DFT results

[DFT-LDA] β-iron monoboride(001) surface [Pnma, no. 62], film 5.9 angstroms in thickness: WF = 4.89 eV; vs lab value: FeB (Pnma): work function 3.6 eV
[DFT (PBEsol)] In2Se (indium(I) selenide) [Cmcm, no. 63], (001)-oriented surface, film 6.0 angstroms in thickness: WF = 3.62 eV
[r2SCAN meta-GGA] TiBi4 [C2/c], (001) surface, 6.8 Å film (remark: doubtful: the cells may differ in a second way, such as a distortion that only some of them made, so their differences needn't come from the stated change): WF = 4.28 eV
[DFT (PBEsol)] Ti2ZrMoTe8, 2D sheet: WF = 4.80 eV
[r2SCAN meta-GGA] VW4Si10(010) surface [Fmmm, no. 69], film 7.8 angstroms in thickness: WF = 4.54 eV
[rev-vdW-DF2] NbW2S4Te2 [Cm], sheet, 1 layer: WF = 5.41 eV
[optPBE-vdW] TaMoSe4 [Pm], sheet, 2 layers: WF = 5.69 eV
[TM] Ca2N2S(010) surface [C2/c, no. 15], film 7.7 angstroms in thickness: WF = 2.86 eV
[r2SCAN meta-GGA] CuCN2 (copper carbodiimide) [Cmcm, no. 63], (100)-oriented surface, film 7.4 angstroms in thickness: WF = 5.57 eV
[rev-vdW-DF2] Ba2MgAu, (110) slab, film thickness ~8 Å, plane indexed on the ordered lattice, Ni replacing the outermost Au atoms: WF = 2.63 eV
[DFT (PBEsol)] Sc2CoAl4Ge2 [I4/mmm], (100) surface, 4.0 Å film: WF = 4.12 eV
[r2SCAN meta-GGA] TaMo2S6, 2D sheet: WF = 5.97 eV
[r2SCAN meta-GGA] Mg4Au2In(10-11) surface [R-3m, no. 166], film 11.9 angstroms in thickness: WF = 3.76 eV
[DFT (PBEsol)] Y2IrSi(010) surface [Amm2, no. 38], film 4.1 angstroms in thickness: WF = 2.97 eV
[HISS] Ta4Al2CN(11-20) surface [P-3m1, no. 164], film 7.5 angstroms in thickness: WF = 3.75 eV
[DFT (PBEsol)] La3AlO [Cmcm], (100) surface, 7.6 Å film: WF = 2.19 eV